Calculated properties

CdSnO$_{3}$ [R32, #155] (at 5 GPa) was studied in PBE, where its mean electron mass equals 0.13 electron masses.